{"compound": "ordered Cd0.5Zn0.5Cl2", "space_group": "P2/m", "method": "PBE+D3(BJ)", "lattice parameter a [Å]": 6.198, "length of lattice vector b [Å]": 3.698, "cell parameter along the c axis [Å]": 6.453, "density ρ [g cm⁻³]": 3.811, "mean distance to the closest neighbouring atom [Å]": 2.508, "conventional-cell β [degrees]": 109.7}